Simulation summary

Compound	Symmetry	Case	Theory	Remark	Result	experiment
GaAl3O6	R3	-0.75% biaxial strain in the (0001) plane	DFT-LDA	-	lowest zone-center optical phonon frequency (negative if imaginary) 225.9 cm^-1	-
PdAuSn8	C222	uniaxial strain ε = -0.8% along [010]	vdW-DF-C09	doubtful	average DOS within approximately ±0.2 eV of the Fermi level 0.407 states/eV per atom	-
MgCu3S4	P4mm	-	PBE+D3(BJ)	-	average DOS within approximately ±0.2 eV of the Fermi level 0.314 states/eV per atom	-
NaAg2NiF6	P1	-	r2SCAN meta-GGA	-	net spin moment 0.30 μB/atom	-
titanium orthosilicate (TiSiO4)	Cmmm	(010) plane strained biaxially by +1.6%, remaining dimensions unchanged	rigid-ion Morse (force field)	without LO-TO splitting	top zone-centre optical mode 917 cm^-1	-
ordered Hf0.5Ti0.5O2	Pmn2_1	uniaxial strain ε = +3% along [010]	DFT (PBEsol)	-	calculated band gap E_g 3.38 eV	Hf0.5Ti0.5O2 (orthorhombic, Pbcn): optical gap 3.42 eV (film, annealed, indirect allowed transition, XPS Hf:Ti 0.38:0.62, optical absorption)
SnSb2Se2Te2	R-3m	-0.8% biaxial strain in the (0001) plane	DFT (PBEsol)	-	calculated band gap E_g 0.00 eV	-
CaZn2P2	P-3m1	-0.75% biaxial strain in the (11-20) plane	GLLB-SC	-	hole effective mass m_h* harmonically averaged over directions 0.258 m0	-